{"formula": "monoclinic Cu2CoIrS4", "sg": "Pm", "xc": "PET-OMat-S (machine-learned potential)", "bulk modulus [GPa]": 102}